Calculated properties

Calculations on the (11-20) surface of TlBiS2 (space group R-3m) (8.2 Å film) with DFT (PBEsol) yield an E_vac − E_VBM of 4.73 eV. With HSE06 hybrid DFT, we obtain for an ultrathin sheet of SnBiSbTe4 (space group #160) (1 layer) (remark: doubtful) an E_vac − E_VBM of 5.21 eV. Calculations on a neutral tellurium-on-selenium antisite (6-fold site) in a sheet of ordered Sc2Se1.5Te1.5 (20-atom cell) with HSE06 hybrid DFT yield an E_vac − E_VBM of 5.89 eV. Calculations on an ultrathin sheet of 1T-tin diselenide (4 layers) with PBE+D3 yield an E_vac − E_VBM of 6.07 eV.